{"compound": "solid Pb(C13H22NS2)2 (C13H22NS2 has SMILES S=C([S-])N(C1CCCCC1)C1CCCCC1)", "system": "molecular solid, space group: P21/c, formula units per primitive cell: 4", "method": "rev-vdW-DF2", "mass density [g/cm³]": 1.686, "unique-axis length [angstrom]": 9.929}
{"compound": "solid Mn(C5H5)(C3H2F2)(CO)2 (C3H2F2 has SMILES C=C=C(F)F)", "system": "molecular solid, space group: P-1, formula units per primitive cell: 2", "method": "rev-vdW-DF2", "mass density [g/cm³]": 1.785, "lowest zone-center optical phonon frequency [cm⁻¹]": 34}
{"compound": "tetragonal (P42/nmc) phase of HfO2 doped with Lu on 6.25% of cation sites, with 1.56% of the O sites vacant for charge compensation", "system": "lattice-matched to the polar phase's (111) plane under 0% biaxial strain, own minimum-energy orientation, cation disorder from a single Hf30Lu2O63 SQS", "method": "r²SCAN+rVV10", "remark": "the tetragonal cell is distorted, and is tetragonal only on average", "density ρ [g/cm³]": 10.521, "ω_eff of the polar phonons [cm⁻¹]": 194}
{"compound": "amorphous Ir65Ta35", "system": "melt-quenched", "method": "GGA-PBEsol", "remark": "a learned potential made the glass", "density (ρ) [g/cm³]": 19.8}
{"compound": "wurtzite GaN with 16.7% Be and 16.7% Ge on the cation sublattice", "system": "stress-free, Ga32Be8Ge8N48 SQS supercell, one configuration", "method": "r²SCAN+rVV10", "density ρ [g/cm³]": 5.784, "effective polar phonon frequency normal to the c axis [cm⁻¹]": 559, "effective polar phonon frequency for E ∥ c [cm⁻¹]": 542}
{"compound": "tetragonal (P42/nmc) phase of Hf0.5Zr0.5O2 doped with Mg on 6.25% of cation sites, with 3.12% of the O sites vacant for charge compensation", "system": "lattice-matched to the polar phase's (111) plane under -2% biaxial strain, own minimum-energy orientation, cation disorder from a single Hf15Zr15Mg2O62 SQS", "method": "r²SCAN+rVV10", "remark": "the tetragonal cell is distorted, and is tetragonal only on average", "density ρ [g/cm³]": 7.967, "ω_eff of the polar phonons [cm⁻¹]": 231}
{"compound": "amorphous Ru36Ta24N40", "system": "melt-quenched", "method": "GGA-PBEsol", "remark": "its elements have begun to separate, so it may depend on the cell's size; a learned potential made the glass", "density (ρ) [g/cm³]": 11.4}
{"compound": "orthorhombic nickel monosilicide (NiSi)", "space_group": "Pnma, No. 62", "system": "randomly distributed substitutional Cl on Si sites, 6% of Si sites, equivalent to 3.1 per 100 total lattice sites", "method": "GGA-PBEsol", "density ρ [g/cm³]": 6.03, "ΔV/V_0 vs. the defect-free crystal with equal site count (uncertainty ≥ 0.5 percentage points) [%]": 1.5}
{"compound": "amorphous phase of Ti36Al54O10", "system": "formed by rapid cooling of the melt", "method": "GGA-PBEsol", "remark": "a learned potential made the glass", "density (ρ) [g/cm³]": 3.59}
{"compound": "TiSi2", "space_group": "Fddd", "system": "randomly placed V atoms on Ti sites, 11.9 per 100 lattice sites, or 36% of the Ti sites", "method": "GGA-PBEsol", "density ρ [g/cm³]": 4.38, "ΔV/V_0 vs. the defect-free crystal with equal site count (uncertainty ≥ 0.5 percentage points) [%]": -3.6}
{"compound": "cubic osmium monosilicide (OsSi)", "space_group": "Pm-3m, No. 221", "system": "disorder due to antisite defects, chemical long-range order 0.75 (1 ordered, 0 random), spin-polarized from a ferromagnetic start", "method": "GGA-PBEsol", "remark": "the lattice partly rebuilt itself on relaxing; relaxed without spin", "density ρ [g/cm³]": 13.7, "ΔV/V_0 vs. the defect-free crystal with equal site count (uncertainty ≥ 0.5 percentage points) [%]": 4.1}
{"compound": "Al-substituted ZrO2 in the monoclinic P21/c structure (12.5% of cation sites, filled layer by layer in adjacent planes normal to the polar phase's c axis) with charge-balancing vacancies on 3.12% of the O sublattice", "system": "Zr28Al4O62 supercell, zero stress", "method": "r²SCAN+rVV10", "remark": "the monoclinic phase is strongly distorted", "density ρ [g/cm³]": 5.504, "ω_eff of the polar phonons [cm⁻¹]": 345}